DFT results

[ωB97X-D3(BJ)] gaseous CH2ClI, name: chloroiodomethane: zero-point vibrational energy = 0.783 eV, lowest harmonic vibrational wavenumber = 200 1/cm, harmonic wavenumber of the highest-frequency mode = 3234 1/cm
[ωB97X-D3(BJ)] gaseous YCl3(NCMe)⁻, doublet, anion of: (acetonitrile)trichloroyttrium: zero-point vibrational energy = 1.301 eV
[ωB97X-D3(BJ)] gaseous Sn(SMe)4, name: tetrakis(methanethiolato)tin: zero-point vibrational energy = 4.307 eV
[ωB97X-D3(BJ)] gaseous Cu(acac)(CNMe)⁺, doublet, cation of: (acetylacetonato)(methyl isocyanide)copper: zero-point vibrational energy = 4.412 eV